Computed values

[DFT-PBEsol] InNbF₆ (Fm3̄m): stiffness matrix element C44 = 0.51 GPa, Poisson's ratio (Hill) = 0.401
[MACE-MPA-0+D3(BJ) (machine-learned potential)] ScAlWO₆ (P3̄1c): stiffness matrix element C44 = 103.8 GPa, Poisson's ratio (Hill) = 0.289, longitudinal acoustic velocity (polycrystalline average) = 7.400 km s⁻¹, polycrystalline transverse sound velocity = 4.032 km s⁻¹, θD^el = 607.5 K
[PET-OMat-S (machine-learned potential)] Pt₃Sn₂Pb (R32): stiffness matrix element C44 = 37.07 GPa, Poisson's ratio (Hill) = 0.375, longitudinal acoustic velocity (polycrystalline average) = 3.270 km s⁻¹, polycrystalline transverse sound velocity = 1.463 km s⁻¹, θD^el = 176.4 K
[DFT-PBEsol] ordered Mg₀.₇₅Hg₀.₂₅Se (P4̄3m): stiffness matrix element C44 = 21.53 GPa, Poisson's ratio (Hill) = 0.363, longitudinal acoustic velocity (polycrystalline average) = 3.861 km s⁻¹
[DFT-PBEsol] Ba5Sb4O15 (P-3m1): stiffness matrix element C44 = 47.08 GPa, Poisson's ratio (Hill) = 0.282, longitudinal acoustic velocity (polycrystalline average) = 5.237 km s⁻¹, polycrystalline transverse sound velocity = 2.887 km s⁻¹, θD^el = 395.1 K
[MACE-MPA-0 (machine-learned potential)] SrCd₃Ga (I4mm): stiffness matrix element C44 = 21.36 GPa, Poisson's ratio (Hill) = 0.303, longitudinal acoustic velocity (polycrystalline average) = 3.073 km s⁻¹, polycrystalline transverse sound velocity = 1.633 km s⁻¹, θD^el = 183.4 K
[EAM (force field)] Zr₃NiAuCuAl₃ (P6̄): stiffness matrix element C44 = 38.99 GPa, Poisson's ratio (Hill) = 0.430, longitudinal acoustic velocity (polycrystalline average) = 4.307 km s⁻¹, polycrystalline transverse sound velocity = 1.510 km s⁻¹, θD^el = 196.0 K
[PET-OMat-S (machine-learned potential)] ordered GaP₀.₈As₀.₂ (R3m): stiffness matrix element C44 = 42.44 GPa, Poisson's ratio (Hill) = 0.232, hardness (Vickers, empirical estimate) = 7.121 GPa, longitudinal acoustic velocity (polycrystalline average) = 5.640 km s⁻¹, polycrystalline transverse sound velocity = 3.334 km s⁻¹, θD^el = 395.9 K
[GFN1-xTB (tight binding)] B₄NP₂As (R3m): stiffness matrix element C44 = 123.4 GPa, Poisson's ratio (Hill) = 0.240, hardness (Vickers, empirical estimate) = 17.93 GPa, longitudinal acoustic velocity (polycrystalline average) = 9.647 km s⁻¹, polycrystalline transverse sound velocity = 5.642 km s⁻¹, θD^el = 842.6 K
[SevenNet-0 (machine-learned potential)] Li₂AgPSe₄ (I4̄2m): stiffness matrix element C44 = 7.55 GPa, highest Γ-point phonon frequency of the simulation cell = 335.8 cm-1, Poisson's ratio (Hill) = 0.382, longitudinal acoustic velocity (polycrystalline average) = 2.954 km s⁻¹, polycrystalline transverse sound velocity = 1.290 km s⁻¹, θD^el = 149.8 K
[DFT-PBEsol] CaPdAuGa (R3m): stiffness matrix element C44 = 21.21 GPa, Poisson's ratio (Hill) = 0.314, longitudinal acoustic velocity (polycrystalline average) = 3.377 km s⁻¹, polycrystalline transverse sound velocity = 1.760 km s⁻¹, θD^el = 215.1 K
[PET-MAD-S 1.6 (machine-learned potential)] KInSi (P-6m2): stiffness matrix element C44 = 12.43 GPa, Poisson's ratio (Hill) = 0.224, longitudinal acoustic velocity (polycrystalline average) = 4.422 km s⁻¹, polycrystalline transverse sound velocity = 2.636 km s⁻¹, θD^el = 276.7 K
[PET-OMat-S (machine-learned potential)] LiAg₂SbS₄ (I4̄): stiffness matrix element C44 = 17.34 GPa, Poisson's ratio (Hill) = 0.350, longitudinal acoustic velocity (polycrystalline average) = 3.680 km s⁻¹, polycrystalline transverse sound velocity = 1.769 km s⁻¹, θD^el = 205.7 K
[DFT-HSE06] Mg₂NiCu (Fm3̄m): stiffness matrix element C44 = 61.91 GPa, Poisson's ratio (Hill) = 0.303
[PET-OMAD-S (machine-learned potential)] CuHg₂GaS₄ (I4̄): stiffness matrix element C44 = 32.01 GPa, Poisson's ratio (Hill) = 0.357, longitudinal acoustic velocity (polycrystalline average) = 3.922 km s⁻¹, polycrystalline transverse sound velocity = 1.851 km s⁻¹, θD^el = 223.2 K
[CHGNet 0.3.0 (machine-learned potential)] CdHg₂Mn₂O₅ (R3m): stiffness matrix element C44 = 12.67 GPa, Poisson's ratio (Hill) = 0.426, longitudinal acoustic velocity (polycrystalline average) = 3.807 km s⁻¹, polycrystalline transverse sound velocity = 1.363 km s⁻¹, θD^el = 181.2 K